Task: estimate the r²SCAN result for a complex of a vacancy on the O sublattice and a N atom occupying an O lattice site in bixbyite indium(III) oxide.
Answer: lowest energy found relative to the nearest-neighbour configuration for defects 4.33 Å apart in charge state +1 0.64 eV and lowest energy found relative to the nearest-neighbour configuration for defects 4.64 Å apart in charge state +1 0.76 eV

Task: estimate the r2SCAN+U result for the (010) surface of MnGa2TeO8 (Cmmm) (ending in 2 O over MnGa2TeO4).
Answer: depth of empty surface states below the conduction band minimum 0.24 eV and isotropic surface stress f (tensile positive) 1.7 N/m

Q: What does r²SCAN give for a neutral vacancy on the I sublattice in KI (potassium iodide) (rock-salt, q=0, unpaired electrons: 1) (remark: this method missed its lab check)?
A: The formation energy E_f for μ = ½E(isolated I2) is 4.06 eV.

Task: estimate the CCSD(T) embedded in RPA+ result for Na hopping between interstitial positions in Si (silicon) (diamond-cubic, q=+1).
Answer: barrier to long-range migration in 3D 1.21 eV